Crystal	Symmetry	Case	Theory	Result
Ti2AlN	P6_3/mmc	Cd substitutional on Al (Cd_{Al})	r2SCAN meta-GGA	Cd Bader charge -1.18 e; local magnetic moment on Cd 0 μ_B; relaxation volume ΔV_rel 5.0 Å³; shortest cadmium-titanium distance 2.86 Å; shortest cadmium-aluminum distance 2.99 Å
Nb4N3	I4/mmm	Cd at an interstitial site (Cd_{i})	r2SCAN meta-GGA	Cd Bader charge -0.63 e; local magnetic moment on Cd 0 μ_B; relaxation volume ΔV_rel 18.2 Å³; shortest cadmium-niobium distance 2.47 Å; shortest cadmium-nitrogen distance 3.09 Å
MoN	Pnma	Cd on N's site	r2SCAN meta-GGA	Cd Bader charge -0.31 e; local magnetic moment on Cd 0 μ_B; relaxation volume ΔV_rel 16.1 Å³; shortest cadmium-molybdenum distance 2.45 Å; shortest cadmium-nitrogen distance 2.82 Å
TaB2 (tantalum diboride)	P6/mmm	Cd substitutional on Ta (Cd_{Ta})	r2SCAN meta-GGA	Cd Bader charge 0.90 e; local magnetic moment on Cd 0 μ_B; relaxation volume ΔV_rel 4.5 Å³; shortest cadmium-boron distance 2.47 Å; shortest cadmium-tantalum distance 3.09 Å